Calculated properties

Compound; Case; Method; Remark; Result
amorphous Ga-Zn oxide (Ga:Zn = 1:5); "O atom (neighbours Zn at 1.83 Å (which has 4 O), Zn at 1.86 Å (4 O), Zn at 1.91 Å (4 O); 2.74 Å from the defect) at an O vacancy (charge +2; the missing O was bonded to 1 Ga and 2 Zn; nearest metals Ga at 2.4 Å, Zn at 2.7 Å, Zn at 2.7 Å, Zn at 2.7 Å and Zn at 2.8 Å), 1 eV broadening, energy scale calibrated to ZnO's measured peak"; r2SCAN with a full core hole; "such values missed their lab check; a learned potential made the glass"; "oxygen K-edge XAS onset (0.25 Mb cross-section threshold) 531.74 eV; spectral centroid Ec of the oxygen K-edge absorption in the range 528 to 548 eV 538.77 eV; O K-edge XANES peak energy (peak 1 of 2) 536.6 eV; energy position of oxygen K-edge XANES peak 2 of 2 546.7 eV"
a-InZnO (In:Zn = 5:1); O atom (neighbours Zn at 2.05 Å (which has 4 O), In at 2.09 Å (6 O), In at 2.09 Å (6 O), In at 2.19 Å (6 O)), quenched structure 2, no defects, broadening of 1 eV, energy axis shifted so the ZnO peak matches experiment; r2SCAN with a full core hole; "such values missed their lab check; a learned potential made the glass"; "oxygen K-edge XAS onset (0.25 Mb cross-section threshold) 531.70 eV; spectral centroid Ec of the oxygen K-edge absorption in the range 528 to 548 eV 538.81 eV; O K-edge XANES peak energy (peak 1 of 3) 533.0 eV; energy position of oxygen K-edge XANES peak 2 of 3 536.6 eV; O K-edge XANES peak position (peak 3 of 3) 541.0 eV"
a-GaZnO (Ga:Zn = 1:2); "O atom (neighbours Ga at 1.84 Å (which has 4 O), Zn at 1.91 Å (3 O), Zn at 1.92 Å (4 O); 3.41 Å from the defect) at an O vacancy (charge +2; the missing O was bonded to 1 Ga and 3 Zn; nearest metals Zn at 2.3 Å, Zn at 2.8 Å, Zn at 3.3 Å, Zn at 3.3 Å and Zn at 3.6 Å), 1 eV smearing, energy calibration from the experimental ZnO peak position"; r2SCAN with a full core hole; "such values missed their lab check; a learned potential made the glass; includes a lasting rearrangement of the glass"; "oxygen K-edge XAS onset (0.25 Mb cross-section threshold) 532.29 eV; spectral centroid Ec of the oxygen K-edge absorption in the range 528 to 548 eV 538.83 eV; O K-edge XANES peak energy (peak 1 of 4) 534.3 eV; energy position of oxygen K-edge XANES peak 2 of 4 538.3 eV; O K-edge XANES peak position (peak 3 of 4) 543.6 eV; 4th peak energy in O K-XANES (of 4 peaks) 547.0 eV"
amorphous In-Ga-Zn oxide (In:Ga:Zn = 2:1:2); O atom (neighbours Ga at 2.04 Å (which has 5 O), In at 2.21 Å (6 O), In at 2.27 Å (6 O), In at 2.29 Å (6 O)), defect-free, quenched sample 7, 1 eV broadening, energy scale calibrated to ZnO's measured peak; r2SCAN with half a core hole; "such values missed their lab check; a learned potential made the glass"; "oxygen K-edge XAS onset (0.25 Mb cross-section threshold) 531.36 eV; spectral centroid Ec of the oxygen K-edge absorption in the range 528 to 548 eV 538.40 eV; O K-edge XANES peak energy (peak 1 of 2) 534.3 eV; energy position of oxygen K-edge XANES peak 2 of 2 538.5 eV"
amorphous In-Zn oxide (In:Zn = 1:5); "O atom (of a hydroxyl; neighbours Zn at 1.97 Å (which has 4 O), Zn at 2.01 Å (4 O), Zn at 2.02 Å (4 O); H at 1.032 Å; 1.03 Å from the defect) at interstitial H (charge +1; as a hydroxyl; nearest metals Zn at 2.3 Å, Zn at 2.3 Å, Zn at 2.6 Å, Zn at 2.6 Å and Zn at 2.7 Å), 1 eV broadening, energy scale calibrated to ZnO's measured peak"; LAK with a full core hole on r2SCAN geometries; "such values missed their lab check; a learned potential made the glass"; "oxygen K-edge XAS onset (0.25 Mb cross-section threshold) 533.69 eV; spectral centroid Ec of the oxygen K-edge absorption in the range 528 to 548 eV 539.85 eV; O K-edge XANES peak energy (peak 1 of 3) 536.5 eV; energy position of oxygen K-edge XANES peak 2 of 3 538.8 eV; O K-edge XANES peak position (peak 3 of 3) 541.0 eV"
amorphous In-Ga-Zn-O (In:Ga:Zn = 3:2:1); "O atom (of a hydroxyl; neighbours Ga at 1.88 Å (which has 4 O), Zn at 2.07 Å (5 O); H at 0.969 Å; 0.97 Å from the defect) at interstitial H (charge +1; as a hydroxyl; nearest metals Ga at 2.4 Å, Zn at 2.5 Å, Ga at 2.8 Å, Zn at 2.9 Å and Ga at 3.1 Å), 1 eV smearing, energy calibration from the experimental ZnO peak position"; r2SCAN with half a core hole; "such values missed their lab check; a learned potential made the glass"; "oxygen K-edge XAS onset (0.25 Mb cross-section threshold) 534.37 eV; spectral centroid Ec of the oxygen K-edge absorption in the range 528 to 548 eV 540.01 eV; E_peak of the O K-edge absorption (single peak) 538.4 eV"
low-density non-crystalline InGaZnO4 (mass density 5.53 g/cm³); O atom (neighbours Ga at 1.87 Å (which has 4 O), In at 2.02 Å (5 O), In at 2.14 Å (5 O)), quenched configuration 5, free of defects, after an energy-lowering rearrangement, broadening width 1 eV, measured ZnO peak used as the energy calibration standard; r2SCAN with a full core hole; "such values missed their lab check; a learned potential made the glass"; "oxygen K-edge XAS onset (0.25 Mb cross-section threshold) 531.62 eV; spectral centroid Ec of the oxygen K-edge absorption in the range 528 to 548 eV 538.50 eV; O K-edge XANES peak energy (peak 1 of 4) 533.2 eV; energy position of oxygen K-edge XANES peak 2 of 4 535.0 eV; O K-edge XANES peak position (peak 3 of 4) 537.5 eV; 4th peak energy in O K-XANES (of 4 peaks) 544.7 eV"
a-InGaO (In:Ga = 3:1); O atom (neighbours In at 2.13 Å (which has 6 O), In at 2.21 Å (6 O), In at 2.31 Å (6 O), In at 2.64 Å (7 O)), quenched structure 8, no defects, broadening of 1 eV, energy axis shifted so the ZnO peak matches experiment; r2SCAN with half a core hole; "such values missed their lab check; a learned potential made the glass"; "oxygen K-edge XAS onset (0.25 Mb cross-section threshold) 531.22 eV; spectral centroid Ec of the oxygen K-edge absorption in the range 528 to 548 eV 537.90 eV; O K-edge XANES peak energy (peak 1 of 2) 533.0 eV; energy position of oxygen K-edge XANES peak 2 of 2 537.0 eV"
amorphous Ga-Zn oxide (Ga:Zn = 2:1); O atom (neighbours Ga at 1.84 Å (which has 5 O), Ga at 1.89 Å (5 O), Zn at 1.94 Å (5 O)), defect-free, quenched sample 5, 1 eV broadening, energy scale calibrated to ZnO's measured peak; LAK with a full core hole on r2SCAN geometries; "such values missed their lab check; a learned potential made the glass"; "oxygen K-edge XAS onset (0.25 Mb cross-section threshold) 532.52 eV; spectral centroid Ec of the oxygen K-edge absorption in the range 528 to 548 eV 538.80 eV; O K-edge XANES peak energy (peak 1 of 3) 534.5 eV; energy position of oxygen K-edge XANES peak 2 of 3 538.3 eV; O K-edge XANES peak position (peak 3 of 3) 543.2 eV"
a-GaZnO (Ga:Zn = 1:1); O atom (neighbours Ga at 1.83 Å (which has 4 O), Zn at 1.94 Å (4 O), Zn at 1.99 Å (4 O)), quenched structure 7, no defects, broadening of 1 eV, energy axis shifted so the ZnO peak matches experiment; LAK with a full core hole on r2SCAN geometries; "such values missed their lab check; a learned potential made the glass"; "oxygen K-edge XAS onset (0.25 Mb cross-section threshold) 532.12 eV; spectral centroid Ec of the oxygen K-edge absorption in the range 528 to 548 eV 538.49 eV; O K-edge XANES peak energy (peak 1 of 2) 534.6 eV; energy position of oxygen K-edge XANES peak 2 of 2 540.8 eV"
amorphous In-Ga-Zn-O (In:Ga:Zn = 4:1:1); "O atom (neighbours Ga at 1.83 Å (which has 4 O), In at 2.06 Å (5 O), In at 2.11 Å (5 O); 2.66 Å from the defect) at an O vacancy (charge +2; the missing O was bonded to 2 In and 1 Ga; nearest metals In at 2.3 Å, Ga at 2.6 Å, In at 2.8 Å, Zn at 3.0 Å and In at 3.8 Å), 1 eV smearing, energy calibration from the experimental ZnO peak position"; r2SCAN with half a core hole; "such values missed their lab check; a learned potential made the glass"; "oxygen K-edge XAS onset (0.25 Mb cross-section threshold) 531.72 eV; spectral centroid Ec of the oxygen K-edge absorption in the range 528 to 548 eV 538.67 eV; O K-edge XANES peak energy (peak 1 of 2) 533.5 eV; energy position of oxygen K-edge XANES peak 2 of 2 539.1 eV"
a-InGaO (In:Ga = 1:5); O atom (neighbours Ga at 1.86 Å (which has 4 O), Ga at 1.94 Å (6 O), In at 2.13 Å (6 O)), quenched structure 8, no defects, broadening of 1 eV, energy axis shifted so the ZnO peak matches experiment; r2SCAN with half a core hole; "such values missed their lab check; a learned potential made the glass"; "oxygen K-edge XAS onset (0.25 Mb cross-section threshold) 531.99 eV; spectral centroid Ec of the oxygen K-edge absorption in the range 528 to 548 eV 539.20 eV; O K-edge XANES peak energy (peak 1 of 4) 534.0 eV; energy position of oxygen K-edge XANES peak 2 of 4 538.6 eV; O K-edge XANES peak position (peak 3 of 4) 543.8 eV; 4th peak energy in O K-XANES (of 4 peaks) 547.1 eV"
amorphous In-Ga-Zn-O (In:Ga:Zn = 2:3:1); O atom (neighbours Ga at 1.83 Å (which has 4 O), In at 2.11 Å (6 O), In at 2.19 Å (6 O)), quenched structure 3, no defects, broadening of 1 eV, energy axis shifted so the ZnO peak matches experiment; r2SCAN with a full core hole; "such values missed their lab check; a learned potential made the glass"; "oxygen K-edge XAS onset (0.25 Mb cross-section threshold) 531.82 eV; spectral centroid Ec of the oxygen K-edge absorption in the range 528 to 548 eV 538.56 eV; O K-edge XANES peak energy (peak 1 of 3) 533.6 eV; energy position of oxygen K-edge XANES peak 2 of 3 538.4 eV; O K-edge XANES peak position (peak 3 of 3) 543.2 eV"
amorphous-phase Ga2O3; O atom (neighbours Ga at 1.82 Å (which has 4 O), Ga at 1.86 Å (5 O), Ga at 2.16 Å (5 O)), quenched configuration 6, free of defects, after an energy-lowering rearrangement, broadening width 1 eV, measured ZnO peak used as the energy calibration standard; LAK with a full core hole on r2SCAN geometries; "such values missed their lab check; a learned potential made the glass"; "oxygen K-edge XAS onset (0.25 Mb cross-section threshold) 532.01 eV; spectral centroid Ec of the oxygen K-edge absorption in the range 528 to 548 eV 538.81 eV; O K-edge XANES peak energy (peak 1 of 3) 534.4 eV; energy position of oxygen K-edge XANES peak 2 of 3 536.1 eV; O K-edge XANES peak position (peak 3 of 3) 539.5 eV"
amorphous In-Ga-Zn oxide (In:Ga:Zn = 3:1:1); "O atom (neighbours Ga at 1.90 Å (which has 4 O), In at 2.15 Å (5 O), In at 2.32 Å (6 O), In at 2.32 Å (6 O); 2.04 Å from the defect) at an O vacancy (charge +2; the missing O was bonded to 2 In and 1 Ga; nearest metals Ga at 1.8 Å, In at 2.0 Å, In at 2.5 Å, In at 3.4 Å and Zn at 3.5 Å), 1 eV broadening, energy scale calibrated to ZnO's measured peak"; r2SCAN with a full core hole; "such values missed their lab check; a learned potential made the glass; includes a lasting rearrangement of the glass"; "oxygen K-edge XAS onset (0.25 Mb cross-section threshold) 531.93 eV; spectral centroid Ec of the oxygen K-edge absorption in the range 528 to 548 eV 538.30 eV; O K-edge XANES peak energy (peak 1 of 3) 534.0 eV; energy position of oxygen K-edge XANES peak 2 of 3 538.8 eV; O K-edge XANES peak position (peak 3 of 3) 544.2 eV"
a-InZnO (In:Zn = 2:1); O atom (neighbours Zn at 1.97 Å (which has 4 O), Zn at 2.08 Å (4 O), In at 2.12 Å (5 O), In at 2.23 Å (6 O)), quenched structure 6, no defects, broadening of 1 eV, energy axis shifted so the ZnO peak matches experiment; r2SCAN with a full core hole; "such values missed their lab check; a learned potential made the glass"; "oxygen K-edge XAS onset (0.25 Mb cross-section threshold) 531.69 eV; spectral centroid Ec of the oxygen K-edge absorption in the range 528 to 548 eV 538.50 eV; O K-edge XANES peak energy (peak 1 of 3) 534.0 eV; energy position of oxygen K-edge XANES peak 2 of 3 536.5 eV; O K-edge XANES peak position (peak 3 of 3) 546.2 eV"